Computed values

We ran r2SCAN on substitutional ruthenium on an tantalum site in a-Ta₅₀Si₂₀N₃₀ (mean across local environments, one per site) (remark: a learned potential made the glass) and found that its q_Bader(Ru) is -0.41 e, its VB(Ru) is 17.4 Å^3, its magnetic moment of Ru is 0.0 μ_B and its dNN of Ru is 2.08 angstrom.

When an N atom (bonded to 2 H and C, and to Ga of the surface; donating an H bond to N) of intact adsorbed aniline on bare GaN (101̄0) substrate (areal coverage of 1.01 per square nanometer) is calculated with r2SCAN+rVV10, the d_min(N–H) is 1.01 angstrom, the d_max(N–H) is 1.04 angstrom, the N–C bond length is 1.43 angstrom, the d(N–Ga_surf) is 2.10 angstrom, the H-bond distance between its own H and the accepting N atom is 2.03 angstrom and the height h above the top non-H atom of the adsorbate-free slab is 1.8 angstrom.

When the reaction In (adatom) + Al (top layer) → In (top layer) + Al (adatom) (an adatom's exchange into the top layer) on clean AlN(10-10) (1.23 nm² cell) is calculated with r2SCAN+rVV10 (remark: not checked against measurements), the forward reaction barrier, Ea,fwd is 2.93 eV and the reverse activation energy is 0.72 eV.

When the HfCl₃ + NH₃ dissociation channel of the isolated HfCl₃(NH₃) molecule is calculated with ωB97M-V//ωB97X-D3(BJ) (remark: not checked against measurements), the 0 K bond dissociation energy is 1.03 eV.

We ran optB86b-vdW on an 8-layer stack of H-MoTe2 in AbA BcB CaC AbA BcB CaC AbA BcB stacking (anion positions in capital letters, lowest atomic plane first) (remark: not checked against measurements) and found that its V_8 − V_7 (mean electrostatic potential at each layer's atoms, layers numbered from the bottom) is -63.2 mV.

We ran LAK on r2SCAN geometries on an H atom (neighbours In at 1.83 Å (which has 5 O), In at 2.18 Å (5 O), In at 2.44 Å (5 O); nearest O at 2.65 and 2.69 Å) at an O vacancy holding one H (charge +1; as H on metal; the missing O was bonded to 3 In and 1 Zn; nearest metals In at 1.9 Å, In at 2.2 Å, In at 2.3 Å, Ga at 3.5 Å and Zn at 3.5 Å) in amorphous In-Ga-Zn oxide (In:Ga:Zn = 2:1:1) (remark: such values missed their lab check, which had only other elements; a learned potential made the glass; includes a lasting rearrangement of the glass) and found that its NQCC C_Q for ²H is 0.036 MHz and its asymmetry parameter η of the electric field gradient tensor is 0.57.

We ran r2SCAN+rVV10 on the reaction AlMe3 → AlMe2* + Me* (dissociative adsorption) on pristine W(110) surface (1.13 nm² simulation cell) (remark: this method missed its lab check on barriers; no saddle was found; the barrier from the intact adsorbed state is unknown) and found that its activation barrier from the start of the path is 0.00 eV.

When the reaction SiN(C(CH3)(NCH(CH3)2))(CH(CH3)2)* → iPr-amd* + Si* on Co(0001) (iPr-amd: N,N'-diisopropylacetamidinate) is calculated with RPBE//rev-vdW-DF2 (remark: the barrier may be far too high, as the path may not begin at the reactant's lowest pose), the transition-state energy relative to the adsorbed reactant is 1.27 eV.

When the extrinsic stacking fault on (0001) in GaP (space group P63mc) (repeated every 54 Å) is calculated with r2SCAN (remark: not checked against measurements; a shift away from the gap comes only from the repetition), the computed bandgap narrowing is -0.016 eV, the VBM shift relative to the perfect crystal is -0.009 eV and the ΔEc relative to the perfect crystal (positive = higher in energy) is 0.007 eV.

We ran r2SCAN ΔSCF on r2SCAN+rVV10 geometries on a surface Ru atom (bonded to O and 9 Ru, and to C of the adsorbate; 1.1 Å below the adsorbate-free surface's top heavy atom) beside the adsorbed product of the step RuCp2 → C10H9Ru* + H* (RuCp2 dissociates at a C-H bond of a ring) on Ru(0001) surface with a 1/4 ML p(2×2) oxygen adlayer in hcp hollow sites (areal coverage of 0.99 per square nanometer) (remark: its lab check passed, but had no case like this; the product may have lower forms) and found that its Ru 3d5/2 BE (vs. EF, one-point calibration to experiment) is 280.16 eV, its Ru 3d5/2 binding energy shift relative to the substrate peak is 0.17 eV, its Ru 3d5/2 initial-state shift vs. the substrate line is 0.22 eV and its final-state (screening) contribution to the Ru 3d5/2 binding energy shift from the substrate line is -0.05 eV.

We ran r2SCAN+rVV10 on an Os adatom on Os(0001) and found that its shortest distance to an Os atom at the most stable adsorption site is 2.38 angstrom, its adatom height at the lowest-energy site, relative to the outermost atom of the clean surface is 1.73 angstrom, its Bader charge at the lowest-energy site is -0.15 e, its magnitude of the Hirshfeld atomic spin population N↑ − N↓ of the adatom at the minimum-energy site is 0.00 μ_B and its ΔE_hcp-fcc is -0.398 eV.

We ran r2SCAN on F on O's site in amorphous In-Zn oxide (In:Zn = 1:3) (charge -1, as a fluoride ion, with two electrons trapped near it, with F bonded to Zn at 2.05 Å, In at 2.18 Å, Zn at 2.28 Å, Zn at 2.32 Å) (remark: a learned potential made the glass; in a larger cell the conduction band may take its electrons) and found that its highest harmonic wavenumber of the defect with the host atoms frozen is 342 1/cm and its Bader charge q_Bader of that F is -0.80 e.

When the reaction cyclo[CH2CH2CHCHCH]* → CpH* + H* on Al-terminated γ-TiAl(110) is calculated with optB88-vdW//rev-vdW-DF2 (remark: the same calculation in rev-vdW-DF2 missed its lab check), the transition-state energy relative to the adsorbed reactant is 0.97 eV.

We ran RPBE//r2SCAN+rVV10 on the reaction O-Hf(MeCp)2(OMe)* + H2O → O-Hf(MeCp)2(OH)* + MeOH (co-reactant's ligand exchange; following O-H* + Hf(MeCp)2Me(OMe) → O-Hf(MeCp)2(OMe)* + CH4; the grafted Hf is bonded to one O of the surface) on hydroxylated monoclinic HfO₂(1̄11) with 2.3 terminal and 2.3 bridging OH/nm² (1.31 nm² simulation cell) (remark: r2SCAN+rVV10 missed its lab check on barriers; a higher saddle may lie on the way; the barrier may be largely the molecule's release from another site) and found that its activation barrier relative to the adsorbed state is 1.00 eV, its apparent activation energy (TS relative to the separated reactants) is 0.48 eV and its reverse activation barrier measured from the adsorbed final state is 0.67 eV.

When an O atom (bonded to 2 In and 2 Zn; 3.12 Å from the defect) at an O vacancy (charge 0; the missing O was bonded to 1 In and 2 Zn; nearest metals Zn at 1.4 Å, In at 1.7 Å, Zn at 1.8 Å, In at 3.2 Å and Zn at 3.5 Å) in InGaZnO₄ quenched into the amorphous state at 270 K ps⁻¹ is calculated with LAK on r2SCAN geometries (remark: such values missed their lab check; a learned potential made the glass; the structure isn't a minimum in HSE06), the ¹⁷O QCC (C_Q) is 3.06 MHz.

We ran ωB97X-D3(BJ) on gaseous Ag(PH3) (name: (phosphine)silver) and found that its zero-point energy is 0.688 eV, its lowest normal-mode frequency (harmonic) is 110 1/cm and its highest harmonic vibrational frequency is 2489 1/cm.